Computed values

Calculations on KTlCl4 in I4_1/a, no. 88 with r2SCAN+rVV10 yield an electric field gradient (EFG) Vzz at potassium nuclei of 0.084 ×10²¹ V/m², a K quadrupolar asymmetry parameter ηQ of 0.00, a K NQCC (absolute value) of 0.123 MHz, a highest NQR transition frequency for K of 0.061 MHz, an electric field gradient (EFG) Vzz at thallium nuclei of 7.06 ×10²¹ V/m² and a Tl quadrupolar asymmetry parameter ηQ of 0.00.